| Formula | Space group | Theory | Total magnetic moment per atom [μB/atom] |
|---|---|---|---|
| La3Ba2As4 | P-3m1, trigonal | r²SCAN | 0.0 |